Crystal	Space group	Case	Method	Remark	Result
low-density a-InGaZnO$_{4}$ (ρ = 4.75 g/cm³)	-	O atom (bonded to 1 In and 2 Ga; 3.58 Å from the defect) at an O vacancy (charge +2; the missing O was bonded to 1 In and 2 Zn; nearest metals In at 2.3 Å, Zn at 2.5 Å, Zn at 2.8 Å, Ga at 3.2 Å and Ga at 3.4 Å)	LAK on r2SCAN geometries	such values missed their lab check; a learned potential made the glass	C_Q(¹⁷O) 4.06 MHz
gaseous SiFCl	-	name: chlorofluorosilylene	ωB97X-D3(BJ)	-	vibrational zero-point energy 0.103 eV
SiF(CH$_{3}$)$_{2}$* dissociation into SiFCH$_{3}$* and CH$_{3}$* on Mo(110)	-	-	harmonic transition-state theory on rev-vdW-DF2	this method missed its lab check on barriers	log10 of the forward rate constant in s⁻¹ at 200 °C 8.0; log10 of the forward rate constant in s⁻¹ at 300 °C 8.9; log10 of the forward rate constant in s⁻¹ at 400 °C 9.5; log10 of the reverse rate constant in s⁻¹ at 300 °C, per site at unit coverages 5.9
the gas-phase reaction Ti(iBu)(OMe)3 → Ti(OMe)3 + iBu	-	-	a collision-limit estimate on ωB97M(2)//PBE0-D3(BJ)	not checked against measurements	maximum possible log10 k∞ at 200 °C, k∞ in s⁻¹ -3.5; maximum possible log10 k∞ at 300 °C, k∞ in s⁻¹ 1.0; maximum possible log10 k∞ at 400 °C, k∞ in s⁻¹ 4.1
all-amorphous SiO$_{2}$-on-InGaZnO$_{4}$ stack	-	O vacancy (charge 0; 3.0 Å into the amorphous SiO2 from the interface; nearest its centre are Si at 1.3 Å, Si at 1.5 Å and O at 2.2 Å) in a stack	PBEsol on HSE06 geometries	atoms' shifts narrowly missed their lab check; one small model of the interface	initial-state contribution to the defect-induced Si 2p binding-energy shift ΔE$_{B}$ of an individual atom 3.6 Å from the defect center (algebraically higher of 2 distinct shifts at that distance) 0.04 eV
β-silicon nitride	P6$_{3}$/m, No. 176	interstitial C (C$_\text{i}$), charge +1, C1 symmetry, local vibrational mode: the highest of 2, mainly a stretch of N-C	RPBE at r2SCAN's lattice	-	harm. freq. 1343 cm^-1
rock-salt Al$_{0.67}$Sc$_{0.33}$N doped with 4.17 at.% In (cation basis)	-	fully relaxed, single Al$_{30}$Sc$_{16}$In$_{2}$N$_{48}$ SQS	r2SCAN+rVV10	this method missed its lab check	ΔE vs. wurtzite (B4) 136.1 meV per formula unit
Ce-doped polar orthorhombic ZrO$_{2}$ (Pca2₁) with Ce on 6.25% of cation sites	-	(001) film with ε$_{xx}$ = ε$_{yy}$ = -1% in the film plane, one Zr$_{30}$Ce$_{2}$O$_{64}$ SQS supercell, all polar units switched together via the tetragonal phase	PBEsol	the same calculation in r2SCAN+rVV10 missed its lab check; real films switch at far lower fields	theoretical intrinsic coercivity from the steepest slope of the polarization-reversal path, forward 8.5 MV/cm; intrinsic coercive field from max. dE/dP along the path, backward switching 8.0 MV/cm
vapor-phase ligand metathesis of TiBr$_{4}$ with SiH$_{2}$Cl$_{2}$ giving TiBr$_{3}$Cl and SiH$_{2}$BrCl	-	-	ωB97M-V//ωB97X-D3(BJ)	not checked against measurements	ΔH$_{rxn}$ at 298 K 4.6 kJ mol⁻¹; molar Gibbs energy change on reaction at 100 °C and a pressure of 1 bar -3.3 kJ mol⁻¹; molar Gibbs energy change on reaction at 200 °C and a pressure of 1 bar -5.7 kJ mol⁻¹; molar Gibbs energy change on reaction at 300 °C and a pressure of 1 bar -8.2 kJ mol⁻¹; molar Gibbs energy change on reaction at 400 °C and a pressure of 1 bar -10.6 kJ mol⁻¹
clean W(110) surface	-	reaction HfCl4 → HfCl3* + Cl* at a full inhibitor layer of diethyl disulfide (bound by Et2S2 → 2 C2H5S*; 2.7 per nm²), less one molecule per cell,, supercell area of 1.48 nm²	r2SCAN+rVV10	the inhibitors move aside, over an unknown barrier	transition-state Hf–Cl distance (reacting atoms) 3.14 Å; transition-state Cl–W distance (reacting atoms) 3.21 Å
HfO$_{2}$ in space group Pca2₁ (No. 29)	-	lattice-matched to the polar phase's (001) plane under +3% biaxial strain, in its own preferred orientation by energy	PBEsol	not checked against measurements	shortest cell edge in the pseudocubic setting 4.927 Å; intermediate pseudocubic lattice constant 5.168 Å; long-axis lattice parameter of the pseudocubic cell 5.385 Å
ZrO$_{2}$($\bar{1}$11) (monoclinic, hydroxylated, bridging OH at 4.5 nm⁻²)	-	O atom (bonded to Ru, and to Zr of the surface; one of 2 alike) of intact adsorbed RuO4, surface concentration Γ = 0.75 nm⁻²	r2SCAN ΔSCF on r2SCAN+rVV10 geometries	not checked against measurements; a bond of the surface opens	initial-state contribution to the oxygen 1s chemical shift from oxygen bonded to ruthenium in RuO$_{4}$ vapour -1.84 eV
an isolated pair of neutral Mg and Kr atoms	-	lowest electronic state found, relative to the separate atoms	scalar-relativistic PBE0	not checked against measurements	E$_{int}$ at R = 3 Å 0.256 eV; E$_{int}$ at R = 3.25 Å 0.131 eV; E$_{int}$ at R = 3.5 Å 0.062 eV; E$_{int}$ at R = 3.75 Å 0.025 eV
In$_{2}$O$_{3}$ in the amorphous phase	-	In atom (bonded to 6 O; 3.47 Å from the defect) at an O vacancy holding one H (charge +1; as H on metal; the missing O was bonded to 4 In; nearest metals In at 2.0 Å, In at 2.5 Å, In at 2.6 Å, In at 3.0 Å and In at 3.7 Å)	r2SCAN	such values missed their lab check, which had only other elements; a learned potential made the glass	QCC C_Q for In-115 -171 MHz; electric-field-gradient (EFG) asymmetry η 0.56
cyclo[CH(SiCl$_{2}$)CHCHCHCH]* → cyclo[CH(SiCl)CHCHCHCH]* + Cl* on Ru/Si-terminated CsCl-type RuSi(110)	-	-	harmonic transition-state theory on optB88-vdW//rev-vdW-DF2	the same calculation in rev-vdW-DF2 missed its lab check on barriers	log10 of the forward rate constant in s⁻¹ at 200 °C 5.6; log10 of the forward rate constant in s⁻¹ at 300 °C 6.9; log10 of the forward rate constant in s⁻¹ at 400 °C 7.7; log10 of the reverse rate constant in s⁻¹ at 300 °C, per site at unit coverages 9.5
the gas-phase dissociation i-C3F7CN → CF3CF(CF2)CN + F	-	parent molecule: heptafluoroisobutyronitrile	ωB97M-V//ωB97X-D3(BJ)	not checked against measurements	ΔE$_{diss}$(0 K) 5.31 eV
an O vacancy near the interface of amorphous HfO2 on amorphous In3GaZn2O8	-	2.5 Å into the amorphous In3GaZn2O8 from interface 1, at a site bonded to 3 In + 1 Zn	HISS	one site in one model; a metastable level in HSE06; the glass itself may hold the carrier; a lower structure may be missing; the same calculation in HSE06 missed its lab check	thermodynamic transition level ε(+2/+1) relative to the valence band maximum of amorphous In$_{3}$GaZn$_{2}$O$_{8}$ 2.96 eV
amorphous 1:1:4 indium-gallium-zinc oxide	-	Zn atom (neighbours O at 1.92, 1.96 and 1.98 Å; H at 1.68 Å; nearest metal Zn at 2.89 Å; 1.68 Å from the defect) at an O vacancy holding one H (charge -1; as H on metal; the missing O was bonded to 1 In and 2 Zn; nearest metals Zn at 1.9 Å, Zn at 1.9 Å, In at 2.5 Å, Zn at 3.0 Å and Ga at 3.1 Å)	r2SCAN	such values missed their lab check; a learned potential made the glass; metals trap two of the electrons, and in HSE06 such forms are almost never as stable as charge +1; includes a lasting rearrangement of the glass	⁶⁷Zn NQCC (C_Q) 6.7 MHz; electric-field-gradient (EFG) asymmetry η 0.12
Cl substituting for Mo at the (112)[1-10] symmetric tilt grain boundary in C11b MoSi2	-	one solute atom per 0.82 nm²	RPBE	not checked against measurements	change in Griffith work of interfacial separation per solute atom (Rice-Wang, negative if embrittling), solute at the energetically preferred site on either fracture surface -4.76 eV
alpha-quartz SiO2	P3221	interstitial Ag, charge 0, spin 1/2, about C2 symmetry, nucleus: O with 2 Si at 1.61 Å, 3.38 Å from the atom with the most spin, mean of 2 alike	PBEsol on HSE06 geometries	this charge is never the stable one	¹⁷O Fermi contact term -10.7 MHz; ¹⁷O axial hyperfine parameter b with A∥ = a + 2b -0.85 MHz; oxygen-17 quadrupole coupling constant (QCC) -5.16 MHz; Voronoi spin population of the atom 0.014 electrons
Ir	Fm-3m	free-standing 0.77 nm thick (100) film, 4 atomic layers, 300 K, current along [001]	RPBE on rescaled r2SCAN geometries	not checked against measurements	conductance per unit width in the ballistic limit (Fermi energy shifted by -0.2 eV) 19.9 G₀/nm; conductance per unit width in the ballistic limit (Fermi energy shifted by -0.1 eV) 22.1 G₀/nm; conductance per unit width in the ballistic limit (Fermi energy shifted by +0.1 eV) 20.8 G₀/nm; conductance per unit width in the ballistic limit (Fermi energy shifted by +0.2 eV) 18.0 G₀/nm
gas-phase adduct of ScCl$_{3}$ with CH$_{3}$OH preceding protonolysis to Sc(CH$_{3}$O)Cl$_{2}$ and HCl	-	singlet state	ωB97X-D3(BJ)	-	r(H–Cl) for the bond made in the reaction 3.19 Å; Mayer bond order (MBO) of the H–Cl bond created during the reaction 0.00
W5Si3-type pentavanadium trisilicide	-	-	rev-vdW-DF2	-	enthalpy of formation at 298 K (harmonic approximation) -0.556 eV atom⁻¹
initially bare Ge(100), with buckled dimers (p(2×2)), after adsorbing 6.3 O per nm²	-	reaction O(g) → O(surface), 1.28 nm² cell	rev-vdW-DF2//r2SCAN+rVV10	r2SCAN+rVV10 missed its lab check on metals; a rebuilt layer, which a real surface needn't reach	average reaction energy from zero to this coverage -5.74 eV